Within PBEsol ΔSCF on r2SCAN+rVV10 geometries, an N atom (bonded to 2 C, and to Ti of the surface) of intact adsorbed pyridine on clean (100)-oriented TiN surface (coverage 0.86 per nm²) (remark: not checked against measurements) is found to have a core-level N 1s binding-energy shift (relative to N bonded to 2 C in gaseous pyridine, after adding the adsorbate-free surface's work function) of -3.83 eV.